According to optPBE-vdW, Sn2PbCs2Te4 (C2/m) has a directionally averaged hole effective mass (harmonic mean) of 0.510 m_e.